| compound | symmetry | system | method | result |
|---|---|---|---|---|
| Ru3MnY2Si4 | C222, orthorhombic | - | r2SCAN+rVV10 | DOS within ~0.4 eV of EF 0.491 states/eV per atom; spin polarisation in the vicinity of the Fermi level -9.06 %; maximum atom-resolved spin moment 3.053 μB; mixing enthalpy with respect to I4/mmm YMn2Si2 and I4/mmm YRu2Si2 9.512 meV atom⁻¹ |
| PbGe5SiC | Pmm2, orthorhombic | - | DFT (r2SCAN) | DOS within ~0.4 eV of EF 0.097 states/eV per atom; highest Γ-point phonon frequency of the simulation cell 599.8 cm^-1; mixing enthalpy with respect to Pmm2 PbGe5Si2 and Pmm2 PbGe5C2 50.15 meV atom⁻¹ |
| Sn8Au2PdNi | I4/mmm, tetragonal | - | DFT-PBEsol | DOS within ~0.4 eV of EF 0.454 states/eV per atom; Hill shear modulus 9.42 GPa; polycrystalline Young's modulus (Hill) 27.23 GPa; highest Γ-point phonon frequency of the simulation cell 157.6 cm^-1; mixing enthalpy with respect to P4/mmm PdAuSn4 and P4/mmm NiAuSn4 -0.820 meV atom⁻¹; ν (Hill average) 0.446 |
| AlSrO3 | Pm-3m, cubic | - | hybrid DFT (HSE06) | DOS within ~0.4 eV of EF 0.514 states/eV per atom; highest Γ-point phonon frequency of the simulation cell 718.9 cm^-1 |
| CrTiC | P4/nmm, tetragonal | - | hybrid DFT (HSE06) | DOS within ~0.4 eV of EF 0.216 states/eV per atom; highest Γ-point phonon frequency of the simulation cell 697.9 cm^-1 |
| In4AlAs2NSb2 | Cm | - | DFT (LDA) | DOS within ~0.4 eV of EF 0.123 states/eV per atom |
| Ag3CuMg2Ca6 | I4mm, tetragonal | - | DFT (r2SCAN) | DOS within ~0.4 eV of EF 0.692 states/eV per atom; highest Γ-point phonon frequency of the simulation cell 203.5 cm^-1; mixing enthalpy with respect to P4/mmm Ca3MgAg2 and P4/mmm Ca3MgCu2 4.129 meV atom⁻¹ |
| ZrTa2N3 | P6_3/mmc, hexagonal | - | DFT-PBEsol | DOS within ~0.4 eV of EF 0.360 states/eV per atom; Hill shear modulus 221.2 GPa; polycrystalline Young's modulus (Hill) 536.0 GPa; elastic tensor component C11 558.1 GPa; elastic tensor component C12 161.4 GPa; elastic tensor component C13 161.8 GPa |
| GaAl2Zn6V3 | C2/m, monoclinic | -2.25% biaxial strain in the (001) plane | hybrid DFT (HSE06) | DOS within ~0.4 eV of EF 0.226 states/eV per atom; energy difference ΔE with respect to the unstrained lattice 13.16 meV atom⁻¹; mean in-plane stress σ∥ (positive = tensile) -7.167 GPa |
| CaMg2BN3 | P6_3/mmc, hexagonal | -1% biaxial strain in the (0001) plane | optB88-vdW | DOS within ~0.4 eV of EF 0.203 states/eV per atom; energy difference ΔE with respect to the unstrained lattice 1.630 meV atom⁻¹; mean in-plane stress σ∥ (positive = tensile) -1.846 GPa |
| Pb2SnZn3Co6 | Immm, orthorhombic | - | vdW-DF | DOS within ~0.4 eV of EF 0.774 states/eV per atom; spin polarisation in the vicinity of the Fermi level 0.83 %; maximum atom-resolved spin moment 0.363 μB |
| In2CdNi9 | P-3m1, trigonal | on the lattice of Pt9CdIn2 | PBEsol+SOC | DOS within ~0.4 eV of EF 1.664 states/eV per atom; maximum atom-resolved spin moment 0.366 μB; largest magnitude of the atomic orbital moment μL 0.046 μB |